Calculated properties

[r2SCAN meta-GGA] non-crystalline In–Ga–Zn oxide with [In]:[Ga]:[Zn] = 2:2:1, O atom (bonded to 2 In and 1 Ga; 3.07 Å from the defect) at interstitial H (charge -1; as H on metal; nearest metals In at 1.8 Å, In at 1.9 Å, Ga at 2.7 Å, Ga at 3.2 Å and In at 3.4 Å) (remark: not checked against measurements; a learned potential made the glass; usually not the lowest form at this charge; without the cell's charged background, about 0.2 eV higher per unit of positive charge; with the core hole its sign may differ): O 1s binding energy shift in the initial-state approximation, relative to the O mean in the pristine film = -0.48 eV, initial-state O 1s core-level binding energy shift relative to the same atom in the defect-free structure = -0.07 eV
[ωB97M-V//PBE0-D3(BJ)] gas-phase reaction SnH3(tBu) → SnH4 + Me2C=CH2 (remark: not checked against measurements): single-step enthalpy barrier at 298 K = 341.5 kJ/mol, Gibbs free energy of activation at 298 K and 1 bar (one step) = 341 kJ/mol, Gibbs free energy of activation at 500 K and 1 bar (one step) = 340 kJ/mol, Gibbs free energy of activation at 700 K and 1 bar (one step) = 339 kJ/mol
[HSE06-D3(BJ)//r2SCAN+rVV10] amorphous Al2O3 with 7.2 OH per nm², reaction O-H* + Mo(NtBu)2(NMe2)2 → O-Mo(NtBu)2(NMe2)* + HNMe2 (Mo(NtBu)2(NMe2)2 = bis(tert-butylimido)bis(dimethylamido)molybdenum) at a full inhibitor layer of acetylacetone (enol) (bound by Hacac + OH* → C5H7O2* + H2O; 3.6 per nm²), 1.11 nm² cell (remark: not checked against measurements; a surface atom is drawn up, over an unknown barrier; an unconfirmed saddle; one patch of a glass that a learned potential made; the slab has a lower form): apparent barrier (transition state vs. separated reactants) = 1.06 eV, change in transition-state energy due to the inhibitor (inhibited − uninhibited, most favorable site on each) = 2.27 eV
[harmonic transition-state theory on r2SCAN+rVV10//rev-vdW-DF2] the reaction MoOBr2* → MoOBr* + Br* on Mo(111) (remark: the same calculation in rev-vdW-DF2 missed its lab check on barriers; the saddle has no imaginary mode on a rigid slab): log10 k_fwd (s⁻¹) at 200 °C = 11.0, log10 k_fwd (s⁻¹) at 300 °C = 11.3, log10 k_fwd (s⁻¹) at 400 °C = 11.5, lg(k_rev/s⁻¹) at 300 °C, site-normalised, unit coverages = 7.9